Calculations on PtSTe (010) (space group P2₁/m) (13.6 Å thick film) with DFT-PBEsol yield a DOS within ~0.2 eV of EF of 0.373 states/eV per atom. Calculations on L21 MnFe₂Si with PET-OMat-S (machine-learned potential) yield a G_VRH of 127.1 GPa, a Young's modulus (Voigt–Reuss–Hill average) of 330.0 GPa, a C11 of 384.2 GPa, a C12 of 215.6 GPa, a C44 of 167.3 GPa and a Poisson's ratio (Voigt–Reuss–Hill average) of 0.298.